Calculations on Hf substituting for Y (site 2 of 2) in Y3GeTe2 (space group C2/m) (1 in 18) with HSE06 yield a density of states N(E) averaged over approximately EF ± 0.4 eV of 0.301 states/eV per atom.